Computed values

r2SCAN gives tetragonal Ca2Pd2Au5In (P4/mbm, No. 127) an atomic volume of 19.8 Å3/atom.

r2SCAN gives TaPt3 (P21/m) an ε2^inter(0.5 eV) of 42, an ε2^inter(0.75 eV) of 39, an ε2^inter(1 eV) of 35, an ε2^inter(1.25 eV) of 32, an ε2^inter(1.5 eV) of 26 and an ε2^inter(2 eV) of 22.

r2SCAN gives hexagonal NiNb3Se6 (P6_322, No. 182) a max. atomic-sphere spin moment ms of 1.14 Bohr magnetons, a splitting between spin-up and spin-down bands averaged over the top 1 eV of filled states of 0.028 eV, a mean spin splitting ⟨ΔEs⟩ of the empty bands (lowest 1 eV) of 0.011 eV, a maximum current spin polarization of 0.0 % and a ΔE (lowest non-altermagnetic order minus lowest altermagnetic order) of 7.1 meV per magnetic atom.

r²SCAN+rVV10 predicts that InSe (Pmmn) has an indium 5s occupation number per atom of 1.2, an indium 5s band centre (filled states only, Fermi level at zero) of -5.59 eV, an indium 5p occupation number per atom of 1.6, a selenium 4p occupation number per atom of 4.5 and a selenium 4p band centre (filled states only, Fermi level at zero) of -3.39 eV.

r2SCAN gives hexagonal SmCuSi (P6_3/mmc, No. 194) an absorption cross section per particle volume (C_abs/V) for a small sphere immersed in water, 400 to 700 nm of 21 μm²/μm³ and an absorption cross section per particle volume (C_abs/V) for a small sphere immersed in water, 700 to 1350 nm of 5.5 μm²/μm³.

r²SCAN+rVV10 gives monoclinic Rb2AmBr6 (C2/m, No. 12) a hole effective density of states (Nv) at room temperature of 5.5e+19 cm⁻³, an E(VB) − E(VB−1) in the spin channel of the valence-band maximum of 0.20 eV and an absolute VBM↑–VBM↓ separation of 0.37 eV.

HSE06 predicts that monoclinic Rb2PbNp2Se6 (C2/m, No. 12) has a computed band gap Eg of 1.85 eV.

r²SCAN+rVV10 gives Bi3Te2Cl10 (P-1) a valence band DOS mass of 5.3 m0, a hole effective density of states (Nv) at room temperature of 3e+20 cm⁻³ and an energy separation ΔE to the next valence band of 0.21 eV.